r2SCAN+U and PBEsol+U run on MoNb2O6 (space group P2/c) finished: electronic permittivity = 12.7, ionic permittivity = 20.4, refractive index = 3.57, birefringence = 2.333, reflectance below the gap = 0.316, electronic polarisability = 20.4 Å³ per formula unit
HSE06 run on Cu2O8SmSr2Ta (space group P4/mmm) finished: electronic permittivity = 4.59, refractive index = 2.14, birefringence = 0.162, reflectance below the gap = 0.132, electronic polarisability = 23.0 Å³ per formula unit
r2SCAN+U and HSE06 run on Ba2CoO6U (space group Fm-3m) (remark: has imaginary modes) finished: highest polar longitudinal frequency = 675 cm-1
r2SCAN + SOC run on CdIn2SiAs4 (space group I-42m) (remark: The undoped crystal's own electrons and holes change the coefficient by 10 μV/K or more up to 10¹⁹ per cm³ at 900 K, and the second set's often at heavier doping and lower temperature too. Those values hang on the gap, and on giving electrons and holes the same relaxation time. r2SCAN usually makes a gap too narrow. HSE06 gives these bands a gap of 0.94 eV) finished: undoped carriers of each sign (600 K) = 2.1e+16 per cm³, undoped carriers of each sign (900 K) = 3.3e+17 per cm³
r2SCAN + SOC run on CaCrMg2N4 (space group Pmn21) finished: undoped conductivity over relaxation time (a, 900 K) = 0.00010 ×10¹⁸ per Ω m s, undoped conductivity over relaxation time (b, 900 K) = 4.6e-05 ×10¹⁸ per Ω m s, undoped conductivity over relaxation time (c, 900 K) = 7.8e-05 ×10¹⁸ per Ω m s
r2SCAN+U run on B2CaMnO6 (space group R-3), T/K = 600 finished: frequency below which heat is carried (50%) = 103 cm-1, frequency below which heat is carried (90%) = 275 cm-1
r2SCAN run on O3-NaO2Rh (space group R-3m), T/K = 300 finished: lattice thermal conductivity within one 100 nm grain (a) = 33 W/(m K), lattice thermal conductivity within one 100 nm grain (b) = 33 W/(m K), lattice thermal conductivity within one 100 nm grain (c) = 4.6 W/(m K)
r2SCAN run on Ba2ScVO6 (space group Fm-3m) finished: highest phonon frequency = 755 cm-1, mean phonon frequency = 302 cm-1, Debye temperature of the mean phonon frequency = 580 K, widest phonon gap = 110 cm-1, zero point energy = 56.2 meV/atom, isochoric specific heat at 298 K = 0.437 J/(g K)